Relaxed structures from a DFT study of these cases:
- W on Zn's site with added H near the interface of amorphous HfO2 on amorphous InGaZn4O7
- W on Zn's site near the interface of amorphous HfO2 on amorphous InGaZn4O7

They can include metastable forms and reference structures, such as a clean host or a free molecule. Learned potentials proposed many of the starting structures, and made any amorphous part.

A periodic cell (Ga11Hf40In11O157WZn43, charge +3, net moment 1 μB), relaxed in r2SCAN:
263
Lattice="11 0 0 0 11 0 0 0 26.5684" pbc="T T T"
O 4.35 8.613 0.14
O 10.963 7.063 0.53
O 2.929 6.483 0.656
In 1.699 2.387 0.802
O 6.752 8.972 0.892
O 9.783 9.457 0.869
Zn 5.795 1.731 1.002
Zn 7.324 7.075 1.084
Zn 0.26 10.733 1.094
O 6.187 5.487 1.325
O 1.404 4.354 1.409
Zn 2.852 8.35 1.486
In 8.059 10.447 1.535
O 1.869 9.914 1.795
O 5.191 10.995 1.832
Zn 4.456 6.061 1.899
O 0.011 1.528 2.009
Zn 10.203 7.85 2.156
O 7.982 1.26 2.51
O 2.757 1.791 2.493
O 5.653 2.906 2.502
Zn 3.356 10.935 2.51
O 8.989 4.043 2.565
Zn 7.012 4.231 2.599
Zn 5.616 9.105 2.635
Ga 9.46 2.306 2.748
O 8.451 7.149 2.73
O 4.276 7.793 2.893
Zn 1.54 5.046 3.173
Zn 6.263 0.856 3.519
O 3.567 5.323 3.502
In 3.913 3.183 3.626
O 0.135 6.37 3.598
O 7.131 9.914 3.583
Zn 1.087 1.754 3.745
O 10.229 9.052 3.959
In 9.103 5.564 4.061
Zn 8.206 8.497 4.281
O 1.854 3.433 4.401
O 10.058 1.839 4.489
O 7.162 4.735 4.542
O 2.174 8.175 4.532
O 3.927 10.575 4.46
Ga 3.657 6.924 4.575
Ga 0.383 7.797 4.744
Zn 10.123 10.877 4.665
O 5.264 1.999 4.86
O 1.172 0.159 5.155
Ga 2.539 9.804 5.296
Zn 6.486 3.27 5.572
O 8.276 7.102 5.635
O 5.102 7.337 5.673
O 10.124 4.85 5.848
Zn 1.105 4.496 5.853
Zn 4.473 0.71 5.996
Zn 6.554 6.025 5.954
Zn 9.626 2.95 6.083
O 2.495 5.894 6.078
O 9.154 10.591 6.321
O 0.163 7.788 6.593
Zn 5.848 8.821 6.556
Ga 1.254 1.149 6.732
O 6.123 10.736 6.68
O 7.859 2.396 6.839
O 5.471 4.513 6.826
O 0.475 2.771 6.938
Ga 7.827 0.529 7.091
O 2.78 9.218 7.072
O 3.022 0.985 7.314
In 9.49 6.43 7.287
Zn 2.028 7.385 7.346
Zn 10.262 9.433 7.347
Zn 3.762 5.136 7.393
O 0.62 10.867 8.015
O 7.744 5.438 8.068
In 6.633 3.658 8.444
O 6.346 8.263 8.391
Zn 5.602 0.316 8.535
Ga 2.608 10.384 8.525
O 5.274 2.137 8.617
O 9.317 8.257 8.613
Zn 0.664 3.781 8.655
O 10.806 5.525 8.731
O 3.357 6.751 8.699
O 2.622 4.055 8.764
O 7.638 0.272 8.971
Zn 3.409 2.31 9.067
Zn 4.492 8.188 9.248
O 4.325 10.142 9.354
In 6.773 6.488 9.589
Ga 0.458 0.785 9.686
O 2.296 0.66 9.946
O 10.919 2.482 9.852
O 1.775 8.809 9.933
O 5.303 5.011 10.014
In 7.194 9.461 10.047
In 3.212 5.376 10.347
In 10.391 8.765 10.267
Ga 10.252 5.81 10.417
O 7.286 3.257 10.533
O 10.253 10.786 10.548
Zn 7.67 1.389 10.683
O 8.444 6.228 10.889
O 5.817 8.004 10.882
O 3.93 2.38 11.11
O 0.351 7.131 11.224
O 6.339 0.039 11.35
In 4.138 0.274 11.296
Zn 5.485 3.541 11.372
O 8.629 8.999 11.528
Zn 10.571 2.58 11.746
Zn 8.344 4.384 11.694
O 10.351 4.514 11.706
W 2.022 8.389 11.733
O 3.429 6.966 11.804
O 3.629 9.339 12.036
O 2.189 4.646 12.101
O 8.893 1.614 12.335
Zn 2.454 2.67 12.295
O 1.135 9.812 12.304
Zn 9.379 10.701 12.297
Zn 8.169 7.419 12.575
Ga 4.938 7.891 12.564
O 0.836 1.849 13.03
Zn 0.537 5.558 12.981
O 5.085 4.062 13.225
Zn 6.373 0.057 13.33
O 4.402 0.629 13.41
O 6.403 7.034 13.385
O 1.49 7.473 13.442
O 8.198 4.27 13.604
Zn 3.344 4.902 13.702
O 9.517 6.797 13.826
Zn 0.872 0.018 13.927
Ga 8.394 2.461 13.997
Zn 6.427 5.116 14.033
O 10.062 10.056 13.97
O 6.687 1.852 14.108
O 2.875 2.936 14.296
Zn 10.736 8.214 14.254
O 7.119 9.617 14.332
O 4.459 8.366 14.46
O 10.995 4.531 14.606
Hf 4.819 2.35 14.751
Zn 3.992 10.358 14.839
Hf 0.937 2.763 15.03
O 2.105 9.849 14.965
O 9.668 2.001 15.241
Hf 9.261 5.381 15.311
Hf 2.505 7.778 15.343
O 2.998 5.806 15.367
Hf 6.447 7.896 15.493
Hf 8.728 10.171 15.54
O 7.219 5.985 15.609
O 0.98 0.954 15.764
O 5.026 3.894 16.037
O 0.603 7.69 15.984
O 4.719 0.819 16.11
O 8.157 3.877 16.232
O 8.412 8.313 16.176
O 7.656 0.562 16.51
O 10.37 9.88 16.66
O 1.8 3.431 16.76
O 5.262 6.67 16.921
O 5.825 9.2 16.941
Hf 1.386 10.362 16.991
O 9.726 6.019 17.143
O 2.931 8.815 17.064
Hf 8.803 2.199 17.22
Hf 3.324 4.772 17.166
Hf 6.588 4.793 17.375
Hf 10.258 7.943 17.559
Hf 5.861 0.157 17.68
O 10.227 3.539 18.103
O 2.033 0.779 18.183
Hf 4.447 7.997 18.175
O 10.184 1.008 18.265
O 7.253 2.934 18.312
O 2.938 6.361 18.369
Hf 0.916 2.363 18.502
O 4.858 4.374 18.486
O 0.631 9.218 18.631
O 7.615 5.905 18.748
O 8.862 8.683 18.936
O 4.687 9.979 18.93
O 7.453 0.315 19.007
O 5.12 1.571 19.208
O 2.284 3.903 19.167
Hf 9.512 5.162 19.199
O 0.148 6.696 19.191
Hf 9.294 10.67 19.587
O 5.578 7.491 19.823
Hf 4.169 3.322 20.077
Hf 1.748 5.7 20.138
Hf 7.163 2.061 20.297
Hf 7.634 7.731 20.265
O 8.59 3.692 20.42
O 0.57 2.072 20.481
Hf 1.125 8.921 20.513
Hf 4.352 0.065 20.557
O 2.401 10.436 20.646
O 8.93 1.194 20.84
O 10.876 4.706 20.777
O 2.657 7.57 20.757
O 8.899 6.429 20.956
O 10.813 10.413 21.02
O 3.318 1.781 21.127
O 5.879 3.49 21.096
O 3.468 4.95 21.253
O 8.287 9.576 21.272
O 6.142 0.591 21.446
Hf 9.972 2.802 21.573
Hf 4.664 7.414 21.697
Hf 1.554 0.886 21.854
O 4.713 9.488 21.852
O 10.926 7.94 22.014
O 6.691 8.004 22.154
O 1.344 5.861 22.353
Hf 10.121 5.932 22.514
O 7.799 2.554 22.723
O 5.709 5.922 22.66
Hf 6.601 10.057 22.665
O 1.569 3.041 22.851
O 1.45 9.681 22.939
Hf 9.909 9.876 22.868
O 10.792 1.123 23.001
Hf 6.463 4.097 22.981
O 10.211 3.947 23.247
Hf 2.772 4.506 23.157
O 3.567 7.393 23.394
Hf 1.522 7.658 23.431
O 8.206 5.484 23.479
O 4.54 3.468 23.569
O 8.267 10.869 23.604
O 2.565 0.828 23.661
O 8.851 8.238 23.747
Hf 7.082 7.113 24.093
O 5.702 0.644 24.253
O 10.935 6.723 24.448
O 6.068 8.962 24.503
Hf 7.7 1.528 24.606
Hf 0.337 2.501 24.554
Hf 4.04 1.825 24.76
O 2.416 5.674 24.822
O 10.735 9.708 24.769
Hf 1.82 10.418 24.917
O 7.062 3.566 25.002
Zn 9.003 4.208 24.963
O 9.441 2.084 25.234
O 5.577 6.177 25.274
O 2.096 8.434 25.262
O 2.249 2.932 25.39
Hf 3.851 7.157 25.468
Hf 9.867 8.079 25.631
O 10.834 4.169 25.742
O 3.641 0.037 25.84
O 8.177 7.027 25.901
O 0.848 0.843 26.029
Hf 5.515 10.124 26.078
Zn 5.799 4.445 26.248
O 4.769 2.782 26.356
Hf 1.081 5.57 26.413
O 7.09 0.559 26.452

A periodic cell (Ga11Hf40In11O157WZn43, charge +4), relaxed in r2SCAN:
263
Lattice="11 0 0 0 11 0 0 0 26.5684" pbc="T T T"
O 4.371 8.677 0.171
O 0.018 7.148 0.53
O 2.958 6.503 0.659
In 1.619 2.488 0.834
O 6.782 8.938 0.922
O 9.748 9.503 0.868
Zn 0.196 10.788 1.008
Zn 7.367 7.088 1.083
O 6.22 5.497 1.338
O 1.392 4.443 1.422
Zn 2.796 8.367 1.404
O 5.271 0.009 1.523
Zn 6.013 1.818 1.462
O 1.835 9.952 1.638
In 8.012 10.481 1.572
Zn 4.457 6.004 1.876
Zn 3.401 0.029 2.035
O 0.004 1.542 2.005
Zn 10.226 7.956 2.114
O 7.913 1.41 2.296
O 2.753 1.819 2.451
O 9.099 4.097 2.457
Zn 5.529 9.155 2.488
Zn 7.123 4.34 2.583
Ga 9.431 2.328 2.669
O 8.517 7.189 2.732
O 4.23 7.777 2.81
O 5.704 3.077 2.924
Zn 1.599 5.09 3.183
O 3.591 5.327 3.525
O 0.274 6.489 3.517
O 7.116 9.894 3.583
Zn 1.076 1.744 3.718
In 3.821 3.124 3.742
O 10.333 9.151 3.857
O 4.114 10.421 3.86
In 9.275 5.609 3.955
Zn 8.251 8.537 4.314
Zn 5.865 0.156 4.396
O 10.015 1.816 4.447
O 1.8 3.436 4.39
Ga 3.711 7.013 4.439
O 7.442 4.638 4.545
Ga 0.486 7.921 4.635
Zn 10.13 10.901 4.637
O 2.3 8.315 4.858
O 4.95 1.828 5.105
Zn 6.414 3.116 5.093
Ga 2.846 10.089 5.071
O 1.37 0.302 5.202
O 8.348 7.107 5.591
O 5.157 7.239 5.63
O 10.182 4.862 5.751
Zn 6.75 5.961 5.823
Zn 1.138 4.462 5.911
Zn 9.574 3.011 5.986
O 2.467 5.88 5.989
O 9.109 10.326 6.184
O 0.085 7.704 6.406
O 6.261 10.704 6.43
O 5.56 4.375 6.508
Zn 5.57 8.879 6.596
O 7.861 2.29 6.686
O 3.717 9.983 6.724
Zn 4.565 0.94 6.758
Ga 1.101 1.229 6.82
Zn 4.169 5.555 6.812
Ga 7.89 0.427 6.961
O 0.398 2.89 6.98
Zn 2.063 7.423 7.071
In 9.553 6.369 7.192
Zn 10.447 9.366 7.243
O 2.674 1.143 7.818
O 0.119 0.108 7.911
O 7.739 5.396 7.913
In 6.644 3.513 8.129
O 3.857 7.003 8.135
O 1.649 8.863 8.241
O 5.216 1.948 8.331
Ga 2.76 10.328 8.405
O 6.609 8.31 8.503
O 9.744 8.101 8.743
Zn 0.587 3.738 8.798
O 10.681 5.461 8.779
O 7.833 0.202 8.872
O 2.481 4.212 8.881
Zn 3.429 2.568 9.009
Zn 5.876 0.363 9.194
Zn 4.729 8.38 9.227
In 6.681 6.35 9.421
O 4.339 10.203 9.399
O 5.342 4.657 9.614
In 8.226 9.246 9.575
Ga 0.367 0.501 9.699
In 3.555 5.717 9.744
O 0.307 2.246 10.011
In 0.57 8.613 9.963
O 7.223 3.065 10.206
O 1.914 10.576 10.279
Ga 9.978 5.895 10.376
O 10.221 10.222 10.449
O 2.284 7.197 10.605
Zn 7.806 1.31 10.654
O 5.115 7.133 10.682
O 3.644 2.199 10.942
O 8.187 6.224 10.898
O 6.09 0.494 11.167
Zn 5.36 3.264 11.155
In 3.896 0.062 11.366
Zn 8.013 4.235 11.446
O 10.011 4.332 11.399
O 10.94 7.163 11.393
O 7.91 9.165 11.655
Zn 10.64 2.501 11.766
O 9.012 1.381 12.166
Zn 9.383 10.395 12.183
W 1.7 6.702 12.302
Zn 2.58 2.362 12.539
Ga 4.929 7.663 12.457
O 4.658 9.447 12.46
Zn 8.035 7.443 12.586
O 1.224 5.058 12.676
O 3.491 6.447 12.783
Zn 6.46 10.394 12.774
O 5.207 3.901 12.983
O 0.79 1.983 13.222
Zn 10.086 4.928 13.223
O 3.764 0.874 13.374
O 8.152 3.975 13.37
O 6.299 6.96 13.454
O 1.389 7.979 13.533
O 6.57 1.443 13.826
Ga 8.244 2.148 13.757
O 9.387 6.687 13.806
O 10.095 10.036 13.888
Zn 6.544 4.921 14.072
Zn 3.881 4.987 14.192
Zn 0.583 0.288 14.285
O 2.94 3.262 14.294
Zn 10.48 8.201 14.417
O 7.12 9.53 14.4
Hf 4.901 2.198 14.58
Zn 3.943 10.39 14.708
O 10.648 4.512 15.009
O 4.358 8.453 14.956
O 9.256 1.5 15.125
Hf 1.111 3.147 15.148
O 1.967 10.113 15.151
Hf 6.348 7.926 15.541
Hf 2.39 8.019 15.532
Hf 8.7 10.26 15.525
O 5.284 3.964 15.627
O 2.893 6.027 15.554
O 7.172 6.026 15.661
Hf 9.216 5.812 15.8
O 4.772 0.805 16.044
O 0.822 1.391 15.958
O 0.426 7.527 15.995
O 8.632 8.18 16.042
O 8.3 4.034 16.286
O 10.425 9.965 16.547
O 7.624 0.466 16.671
O 1.821 3.738 16.893
O 5.126 6.574 17.03
Hf 8.825 2.225 17.13
O 5.963 9.145 17.113
Hf 1.313 10.709 17.157
Hf 6.524 4.7 17.326
O 2.671 8.916 17.311
Hf 3.284 5.103 17.367
O 9.803 6.202 17.635
Hf 5.87 0.204 17.746
Hf 10.395 8.154 17.727
O 10.165 1.092 18.24
O 7.222 2.819 18.214
O 10.139 3.601 18.161
Hf 4.459 8.103 18.234
O 2.081 1.1 18.277
O 4.773 4.17 18.317
Hf 0.871 2.618 18.62
O 7.432 5.773 18.724
O 3.018 6.545 18.666
O 0.375 9.725 18.768
O 8.818 8.767 18.887
O 4.602 10.058 18.934
O 7.392 0.23 19.135
O 5.122 1.592 19.264
O 2.241 4.096 19.307
Hf 9.26 5.114 19.351
O 0.512 7.282 19.392
Hf 9.36 10.724 19.599
O 5.575 7.606 19.851
Hf 4.142 3.366 20.107
Hf 7.109 2.001 20.315
Hf 1.722 5.86 20.334
Hf 7.617 7.915 20.321
O 8.482 3.664 20.475
Hf 4.32 0.104 20.605
O 0.511 2.192 20.561
Hf 1.077 8.979 20.56
O 10.81 4.928 20.746
O 2.373 10.536 20.656
O 8.913 1.212 20.844
O 8.846 6.533 20.929
O 3.309 1.865 21.149
O 5.859 3.512 21.097
O 2.613 7.693 21.091
O 10.792 10.481 21.129
O 3.549 5.083 21.306
O 8.298 9.608 21.293
O 6.093 0.66 21.542
Hf 9.87 2.795 21.694
Hf 4.681 7.412 21.745
Hf 1.554 0.967 21.901
O 4.711 9.524 21.864
O 10.928 7.995 22.072
O 6.683 8.053 22.203
O 1.352 5.862 22.434
Hf 10.108 6.04 22.567
O 7.862 2.579 22.736
O 5.751 5.934 22.712
Hf 6.549 10.107 22.754
O 1.649 3.115 22.915
Hf 9.905 9.903 22.927
O 10.791 1.238 23.027
Hf 6.509 4.101 22.988
O 1.461 9.753 22.974
Hf 2.87 4.558 23.212
O 10.259 4.034 23.255
Hf 1.62 7.717 23.406
O 8.234 5.519 23.457
O 3.669 7.44 23.469
O 8.271 10.914 23.589
O 2.583 0.904 23.708
O 4.609 3.485 23.656
O 8.883 8.233 23.756
Hf 7.09 7.127 24.128
O 5.706 0.637 24.309
O 0.002 6.784 24.473
O 6.083 8.95 24.539
Hf 0.418 2.564 24.578
Hf 7.751 1.529 24.699
O 2.49 5.72 24.842
O 10.732 9.78 24.817
Hf 4.081 1.888 24.915
Hf 1.837 10.468 24.942
O 7.131 3.596 24.994
Zn 9.059 4.237 24.971
O 9.498 2.16 25.227
O 5.621 6.176 25.333
O 2.139 8.477 25.256
O 2.362 2.997 25.479
Hf 3.928 7.213 25.503
Hf 9.889 8.118 25.645
O 10.911 4.206 25.755
O 3.621 0.089 25.885
O 8.234 6.999 25.907
O 0.857 0.938 26.021
Hf 5.556 10.223 26.1
O 7.299 0.4 26.337
Zn 5.876 4.42 26.26
Hf 1.12 5.655 26.395
O 5.039 2.66 26.521

A periodic cell (Ga11Hf40In11O157WZn43, charge +4), relaxed in r2SCAN:
263
Lattice="11 0 0 0 11 0 0 0 26.5684" pbc="T T T"
O 4.402 8.586 0.136
O 10.988 7.083 0.549
O 2.958 6.454 0.635
In 1.589 2.439 0.835
O 6.815 8.943 0.875
O 9.753 9.462 0.891
Zn 0.213 10.743 1.026
Zn 7.344 7.061 1.056
O 6.178 5.513 1.304
Zn 5.902 1.736 1.408
Zn 2.825 8.34 1.365
O 1.371 4.407 1.455
In 8.022 10.493 1.538
O 5.151 10.923 1.617
O 1.825 9.887 1.693
Zn 4.417 5.969 1.906
O 10.916 1.531 1.985
Zn 10.205 7.891 2.152
O 7.822 1.388 2.318
Zn 3.328 10.942 2.308
Zn 5.581 9.08 2.426
O 2.661 1.773 2.51
O 5.452 3.166 2.621
O 8.929 4.079 2.592
Zn 6.96 4.309 2.625
Ga 9.343 2.317 2.674
O 8.459 7.167 2.735
O 4.263 7.782 2.819
Zn 1.503 5.106 3.205
O 3.481 5.383 3.588
O 7.06 9.886 3.582
Zn 0.996 1.762 3.712
In 3.754 3.162 3.716
O 0.127 6.416 3.679
O 10.232 9.076 3.973
In 9.09 5.602 4.058
O 3.955 10.497 4.227
Zn 5.787 0.167 4.33
Zn 8.178 8.5 4.259
O 9.966 1.834 4.431
O 1.736 3.439 4.435
Ga 3.699 7.05 4.465
O 7.138 4.813 4.579
Zn 10.098 10.898 4.595
O 2.203 8.233 4.674
Ga 0.402 7.86 4.785
O 5.047 1.974 5.017
O 1.206 0.192 5.161
Ga 2.654 9.924 5.304
Zn 6.369 3.293 5.368
O 8.26 7.145 5.642
O 5.026 7.342 5.719
Zn 0.992 4.504 5.885
O 10.029 4.842 5.866
Zn 9.521 2.936 6.019
Zn 6.522 6.063 5.997
O 2.297 5.872 6.249
O 9.069 10.647 6.215
O 6.045 10.771 6.41
O 0.116 7.862 6.64
Zn 5.657 8.889 6.603
Ga 1.161 1.162 6.729
Zn 4.642 1.226 6.717
O 7.731 2.414 6.739
O 5.391 4.482 6.812
Ga 7.679 0.529 6.971
O 0.34 2.756 6.964
O 2.862 9.322 7.114
Zn 10.13 9.478 7.23
Zn 3.7 5.156 7.328
In 9.45 6.45 7.257
Zn 2.066 7.48 7.341
O 2.867 1.07 7.472
O 7.66 5.487 8
O 0.513 10.87 8.002
In 6.62 3.634 8.343
O 5.225 2.036 8.434
O 6.265 8.291 8.357
Zn 0.58 3.801 8.65
O 9.155 8.353 8.586
Ga 2.554 10.429 8.601
O 10.742 5.574 8.737
O 7.696 0.259 8.791
O 2.544 4.054 8.787
O 3.406 6.82 8.759
Zn 3.329 2.321 9.13
Zn 4.514 8.298 9.375
Zn 5.74 0.574 9.503
Ga 0.306 0.865 9.604
In 6.723 6.46 9.579
O 4.208 10.236 9.59
O 10.682 2.53 9.834
O 1.598 8.824 9.888
In 7.402 9.379 9.86
O 2.099 0.705 10.012
O 5.328 4.927 9.997
In 10.425 8.846 10.093
In 3.281 5.365 10.282
O 7.35 3.158 10.378
Ga 10.196 5.786 10.427
Zn 8.206 1.387 10.469
O 10.158 10.843 10.529
O 8.405 6.114 10.872
O 5.963 7.986 10.863
O 4.006 2.312 11.017
O 6.775 0.101 11.108
O 0.228 7.201 11.217
Zn 5.591 3.436 11.358
In 3.617 0.212 11.534
O 8.739 8.904 11.462
O 3.522 7.521 11.611
Zn 8.361 4.251 11.663
O 10.424 4.521 11.714
W 1.863 8.19 11.713
Zn 10.707 2.593 11.817
O 2.371 4.865 12.095
O 9.016 1.621 12.325
O 1.924 9.863 12.279
Zn 9.314 10.638 12.302
Zn 2.68 2.791 12.42
Zn 8.296 7.353 12.547
O 4.83 9.918 12.646
Ga 5.236 8.135 12.654
O 0.997 1.911 13.033
Zn 6.485 10.924 13.041
O 5.14 4.097 13.142
Zn 0.399 5.56 13.104
O 6.554 7.058 13.406
O 1.464 7.436 13.389
O 3.718 1.073 13.455
O 8.186 4.162 13.562
Zn 3.506 5.073 13.744
O 6.556 1.726 13.848
O 9.66 6.666 13.78
O 10.254 10.032 13.845
Zn 0.968 0.085 13.943
Ga 8.297 2.347 13.96
Zn 6.473 5.109 14.029
O 7.287 9.642 14.259
O 2.931 3.276 14.392
Zn 10.636 8.208 14.415
O 10.939 4.386 14.636
O 4.518 8.235 14.552
Zn 4.055 10.381 14.603
Hf 4.814 2.319 14.721
O 2.159 9.861 14.967
Hf 1.128 2.837 15.075
O 9.386 1.548 15.202
Hf 9.268 5.325 15.386
O 3.029 5.877 15.402
Hf 2.575 7.85 15.421
Hf 8.822 10.333 15.449
Hf 6.56 7.894 15.542
O 7.282 5.942 15.614
O 0.995 1.018 15.75
O 4.771 0.75 16.011
O 5.096 3.897 15.985
O 0.645 7.644 15.976
O 8.547 8.329 16.067
O 8.226 3.762 16.174
O 7.591 0.464 16.556
O 10.447 9.88 16.551
O 1.852 3.472 16.833
O 5.347 6.631 16.954
O 5.891 9.156 16.967
Hf 1.419 10.418 17.008
O 2.938 8.831 17.132
Hf 3.391 4.803 17.163
O 9.775 6.014 17.16
Hf 8.781 2.1 17.252
Hf 6.617 4.731 17.387
Hf 10.279 7.975 17.541
Hf 5.863 0.135 17.682
O 10.227 3.506 18.073
O 2.067 0.837 18.176
O 10.214 0.966 18.249
Hf 4.508 7.967 18.195
O 7.256 2.903 18.3
O 3.002 6.361 18.367
O 4.891 4.327 18.471
Hf 0.919 2.394 18.554
O 0.583 9.3 18.62
O 7.652 5.842 18.725
O 8.855 8.677 18.887
O 4.723 9.944 18.94
O 7.486 0.33 19.007
O 5.125 1.546 19.201
O 2.302 3.902 19.225
Hf 9.541 5.149 19.212
O 0.214 6.758 19.209
Hf 9.322 10.643 19.603
O 5.632 7.465 19.823
Hf 4.186 3.296 20.087
Hf 1.778 5.705 20.162
Hf 7.186 2.033 20.33
Hf 7.672 7.743 20.284
O 8.628 3.668 20.388
O 0.588 2.062 20.512
Hf 1.134 8.891 20.486
Hf 4.37 0.036 20.56
O 2.411 10.417 20.618
O 2.696 7.582 20.736
O 8.965 1.169 20.841
O 10.908 4.707 20.771
O 8.944 6.427 20.935
O 10.846 10.393 21.036
O 3.345 1.756 21.144
O 5.893 3.469 21.102
O 3.541 4.989 21.238
O 8.328 9.546 21.254
O 6.16 0.567 21.446
Hf 9.972 2.783 21.604
Hf 4.696 7.383 21.69
Hf 1.588 0.852 21.865
O 4.723 9.466 21.852
O 10.957 7.946 22.032
O 6.717 7.999 22.156
O 1.386 5.876 22.345
Hf 10.161 5.929 22.513
O 7.848 2.552 22.672
O 5.751 5.903 22.652
Hf 6.586 10.049 22.707
O 1.659 3.101 22.894
Hf 9.924 9.869 22.874
O 10.831 1.139 22.987
Hf 6.517 4.08 22.986
O 1.521 9.688 22.951
O 10.274 3.954 23.248
Hf 2.87 4.555 23.152
O 8.255 5.48 23.447
O 3.596 7.348 23.38
Hf 1.557 7.666 23.444
O 4.599 3.464 23.626
O 8.289 10.874 23.56
O 2.524 0.89 23.713
O 8.874 8.236 23.757
Hf 7.109 7.088 24.089
O 5.716 0.589 24.235
Hf 0.446 2.48 24.539
O 10.971 6.713 24.472
O 6.062 8.903 24.502
Hf 7.739 1.495 24.648
Hf 4.079 1.846 24.849
O 2.455 5.668 24.824
O 10.764 9.696 24.771
Zn 9.084 4.167 24.941
Hf 1.849 10.417 24.933
O 7.152 3.556 24.978
O 9.507 2.078 25.171
O 5.616 6.108 25.259
O 2.146 8.419 25.269
Hf 3.922 7.14 25.45
O 2.356 2.92 25.501
Hf 9.877 8.077 25.637
O 3.647 0.011 25.815
O 10.926 4.119 25.76
O 8.215 6.979 25.891
O 0.857 0.855 26.031
Hf 5.539 10.164 26.064
O 7.225 0.413 26.34
Zn 5.877 4.373 26.257
O 5.05 2.596 26.418
Hf 1.107 5.596 26.401
